DFT results

Task: estimate the DFT (r2SCAN) result for a Ga atom (bonded to 4 O; 3.68 Å from the defect) at an O vacancy with one H 4.2 Å away (charge -1; as H on metal; the missing O was bonded to 2 In and 1 Zn; the metals nearest to the vacant site are In at 1.6 Å, In at 1.8 Å, Zn at 2.2 Å, Zn at 2.6 Å and In at 3.4 Å) in low-density a-InGaZnO₄ (ρ = 5.24 g/cm³) (remark: not checked against measurements; a learned potential made the glass; metals trap two of the electrons, and in HSE06 such forms are almost never as stable as charge +1; without the cell's charged background, about 0.2 eV higher per unit of positive charge; with the core hole its sign may differ).
Answer: initial-state Ga 1s binding-energy shift (relative to its element's mean in the defect-free film) -0.24 eV and initial-state Ga 1s binding-energy shift (relative to the same atom without the defect) 0.00 eV

Q: What does rev-vdW-DF2 give for the reaction Si3H8* + Cl* → SiH3SiH2SiH2* + HCl* on Ni-terminated δ-Ni2Si(100) (axes b < a < c) precovered with 5.7 Cl per nm² (1.05 nm² cell) (remark: not checked against measurements; an adsorbed state may be short-lived; it may split as it lands; an adsorbate has partly split)?
A: The reaction energy (each species adsorbed separately) is -0.06 eV.

Q: What does r2SCAN-D4/SMD//B3LYP-D4 give for the aqueous oxidation of the Si-Si bond of SiF-Si at a corner of a ten-atom cage cut from silicon and capped with H, as on a (111) face (a cluster model of silicon) by H2SO5 (3 further explicit waters, etchant at 1 mol/L, its parts already together, one-step oxidation) (remark: this method missed its lab check)?
A: The Gibbs energy barrier at 25 °C (largest rise from the reactants or any minimum reached first) is 75.2 kJ/mol and the log10 of the Eyring rate per bond in s⁻¹ (25 °C, 1 mol/L of preassociated etchant) is -0.4.

Q: What does HSE06 on r2SCAN geometries give for an O atom (bonded to 1 In and 3 Zn; 3.24 Å from the defect) at interstitial H (charge -1; as H on metal; nearest metals Zn at 1.8 Å, In at 1.9 Å, In at 2.3 Å, Zn at 2.8 Å and Zn at 3.2 Å) in amorphous indium-zinc oxide (1:2 In:Zn) (remark: such values missed their lab check; a learned potential made the glass; usually not the lowest form at this charge; includes a lasting rearrangement of the glass)?
A: The quadrupole coupling C_Q of ¹⁷O is -1.42 MHz.